## Ge₂PdY₃ (Pnma, no. 62)
r²SCAN results
heat of formation: -1.0 eV atom⁻¹

## F₆O₂Pt (R3̄, no. 148)
r2SCAN+rVV10 results
heat of formation: -1.0 eV atom⁻¹

## C₁₈H₁₈N₂ (P1̄, no. 2)
r2SCAN+rVV10 results
heat of formation: 0.1 eV atom⁻¹

## Si (silicon) (C2/m, no. 12)
r²SCAN results
heat of formation: 0.1 eV atom⁻¹

## B₂EuF₁₀H (P2₁/m, no. 11)
r²SCAN results
heat of formation: -3.1 eV atom⁻¹

## Zr3Zn2Ga (Cmmm)
r²SCAN results
heat of formation: -0.4 eV atom⁻¹

## AlRh₂V (P4/mmm, no. 123)
r²SCAN results
heat of formation: -0.8 eV atom⁻¹

## DyHoCBr2 (P3m1)
r2SCAN+rVV10 results
heat of formation: -1.6 eV atom⁻¹

## TlBr₃ (thallium(III) bromide) (R3̄, no. 148)
r2SCAN+rVV10 results
heat of formation: -0.6 eV atom⁻¹
lab value: TlBr3 (phase not stated): formation enthalpy -59 kcal/mol (298 K)

## BiPd₃Sb₂ (Cmcm, no. 63)
r²SCAN results
heat of formation: -0.4 eV atom⁻¹

## Ba6IrPd2 (Pnnm)
r²SCAN results
heat of formation: -0.4 eV atom⁻¹

## Ti6AlSb (Amm2)
r²SCAN results
heat of formation: -0.4 eV atom⁻¹

## Cl₂CsFLi₂ (Cmcm, no. 63)
r2SCAN+rVV10 results
heat of formation: -2.5 eV atom⁻¹

## YHf4Ir5 (P4/mmm)
r²SCAN results
heat of formation: -1.0 eV atom⁻¹

## CuPrSi (P6₃/mmc, no. 194)
r²SCAN results
heat of formation: -0.7 eV atom⁻¹

## Ge₃Ni₇ (C2/m, no. 12)
r²SCAN results
heat of formation: -0.2 eV atom⁻¹

## C₁₇H₁₈OS₂ (Iba2, no. 45)
r2SCAN+rVV10 results
heat of formation: -0.1 eV atom⁻¹

## Ca₄GeSb (P4/mmm, no. 123)
r²SCAN results
heat of formation: -0.9 eV atom⁻¹

## Br₆Fr₂NaTb (Fm3̄m, no. 225)
r2SCAN+rVV10 results
heat of formation: -2.1 eV atom⁻¹

## ordered Sn₀.₅Ge₀.₅ (P6₃mc, no. 186)
r²SCAN results
heat of formation: 0.0 eV atom⁻¹

## BaCa₂MgTe₄ (Cmcm, no. 63)
r2SCAN+rVV10 results
heat of formation: -1.7 eV atom⁻¹

## CrZrSe3 (R-3)
r²SCAN results
heat of formation: -1.2 eV atom⁻¹

## CoMnTiV (P4mm, no. 99)
r²SCAN results
heat of formation: -0.2 eV atom⁻¹

## Ca₄Cl₅P (C2/m, no. 12)
r2SCAN+rVV10 results
heat of formation: -2.5 eV atom⁻¹